Computed values

r2SCAN meta-GGA run on (0001)-oriented trigonal SnGa2Co2 surface [P-3m1], 9.7 Å thin film finished: nearest-neighbor distance averaged over all atoms = 2.442 Å, film thickness measured between the outermost atomic centers = 8.305 Å, minimum atomic pair distance r_min = 2.373 Å
r2SCAN meta-GGA run on tetragonal CuTa4Te4Se4 [I-4m2], neutral point defect Cu_i, supercell size: 26 atoms finished: D(E) averaged from about 0.4 eV below to about 0.4 eV above EF = 0.511 states/eV per atom
DFT (PBEsol) run on tetragonal InAu5Mn [P4/mmm] finished: mass per unit volume = 14.84 g/cc, average distance between In and its 8 nearest neighbours = 2.876 Å
DFT (PBEsol) run on triclinic Ni6Pt3CuCo4 [P1] finished: average distance between Cu and its 12 nearest neighbours = 2.524 Å
MS-PBEl run on (100)-oriented orthorhombic Rh3Zr3Hf2 surface [Immm], 8.5 Å thin film finished: workfunction = 3.75 eV
LAK run on trigonal Sc2Se3 [P-31c], neutral point defect O_i, supercell size: 40 atoms, chemical potential limit: Se-rich (remark: doubtful: it includes the strain energy of another functional's geometry) finished: energy of formation = -1.49 eV
HSE06 hybrid DFT run on (11-20)-oriented trigonal CdTlAsBr6 surface [P312], 10.4 Å thin film finished: surface formation energy = 0.03 J/m^2
r2SCAN meta-GGA run on PtPd2Te3Se3 [P3m1] finished: D(E) averaged from about 0.2 eV below to about 0.2 eV above EF = 0.423 states/eV per atom
r2SCAN meta-GGA run on tetragonal FeCrNbTa [P4mm] finished: heat of formation = 0.05 eV/atom
CAM-B3LYP run on monoclinic NaSbS2 [C2/m] finished: strong optical absorption onset E_onset at 10 μm⁻¹ = 4.757 eV, reflectance at 589 nm = 20.09 %, index of refraction at 589 nm = 2.625, Im(ñ) at 589 nm = 0.000, index of refraction at 193 nm = 3.570, Im(ñ) at 193 nm = 2.338
MACE-MPA-0 (machine-learned potential) run on monoclinic Pt4Pd2Fe2V [Cm] finished: heat of formation = -0.31 eV/atom
HSE06 hybrid DFT run on monoclinic SnPtPd3Zr4GeSi2 [Cm] finished: average distance between Pt and its 8 nearest neighbours = 2.668 Å, average distance between Pd and its 8 nearest neighbours = 2.663 Å
TM run on orthorhombic TiZrSi4 [Pmma] (remark: doubtful: it includes the strain energy of another functional's geometry) finished: heat of formation = -0.76 eV/atom
r2SCAN meta-GGA run on HfZrAg [P4/nmm], neutral O interstitial, 24-atom cell finished: D(E) averaged from about 0.4 eV below to about 0.4 eV above EF = 0.754 states/eV per atom
r2SCAN+rVV10 run on (110)-oriented orthorhombic Al2NiLu surface [Cmcm], 11.1 Å thin film finished: workfunction = 4.65 eV
SOGGA run on monoclinic HgCu2GeSe2Te2 [C2] finished: D(E) averaged from about 0.4 eV below to about 0.4 eV above EF = 0.154 states/eV per atom
rSCAN run on orthorhombic Sr4SiGeO8 [Cmmm] finished: heat of formation = -2.91 eV/atom
DD-r2SCANH run on Sr3CaO4 [Pm-3m], neutral O vacancy (next to 2 Ca and 4 Sr), 32-atom cell finished: theoretical largest eigenvalue gap in the neighborhood of the Fermi level = 3.542 eV, theoretical HOMO-LUMO energy gap ΔEHL = 2.189 eV
MACE-MPA-0 (machine-learned potential) run on monoclinic Zn2Hg3S5 [Cm], neutral point defect Hg_Zn (site 1 of 2), 30-atom supercell, referenced to the pure elements finished: energy of formation = 1.19 eV
r2SCAN meta-GGA run on orthorhombic PtLa2As [Cmcm] finished: lattice constant a = 4.179 Å, b lattice parameter = 23.85 Å, unit-cell parameter c = 4.424 Å, mass per unit volume = 8.252 g/cc, nearest-neighbor distance averaged over all atoms = 3.029 Å, minimum atomic pair distance r_min = 3.012 Å
r2SCAN meta-GGA run on Na4NiTeO6 [P-1], neutral O vacancy (site 3 of 6), 48-atom cell, from the pure elements finished: energy of formation = 3.36 eV
optB88-vdW run on (11-20)-oriented rhombohedral Sn2Ir3Ti2 surface [R3m], 11.0 Å thin film finished: workfunction = 4.56 eV
HSE06 hybrid DFT run on Ca2Mg3Ga [R-3m], neutral Ga-on-Mg antisite, 24-atom cell finished: D(E) averaged from about 0.4 eV below to about 0.4 eV above EF = 0.470 states/eV per atom
PET-MAD-S 1.6 (machine-learned potential) run on monoclinic BiTi8Hf4Sb3 [Cm] finished: cell volume per atom = 19.8 A^3/atom
r2SCAN meta-GGA run on triclinic Sr2SbSnAs [P-1] finished: lattice constant a = 4.509 Å, b lattice parameter = 7.120 Å, unit-cell parameter c = 11.30 Å
rev-vdW-DF2 run on monoclinic W2S3Te [P2/m], two-dimensional (2D) nanosheet, 1-layer-thick film finished: directionally averaged hole effective mass (harmonic mean) = 2.692 m_e
r2SCAN meta-GGA run on trigonal Al6FeGe2 [P31m] (remark: doubtful) finished: D(E) averaged from about 0.4 eV below to about 0.4 eV above EF = 0.284 states/eV per atom
DFT (PBEsol) run on AgPdF4, slab cut parallel to the (100) plane, thickness ≈ 11 Å, indexed as {110} in the underlying tetragonal cell, Cl substituted for the outermost F finished: theoretical band-gap energy = 0.00 eV
BEEF-vdW run on (001)-oriented monoclinic Pt4Fe3Ti2 surface [C2/m], 23.0 Å thin film (remark: doubtful) finished: magnetic moment per atom = 0.85 μB/atom
HSE06 hybrid DFT run on (10-10)-oriented hexagonal ZnLaMg surface [P-62m], 12.7 Å thin film (remark: doubtful) finished: D(E) averaged from about 0.2 eV below to about 0.2 eV above EF = 0.782 states/eV per atom
DFT (PBEsol) run on Hf4Ni4Al2SbAs [I-4] finished: theoretical band-gap energy = 0.47 eV
HSE12 run on (010)-oriented monoclinic MoSc3N4 surface [P2/c], 12.4 Å thin film finished: EA = 1.60 eV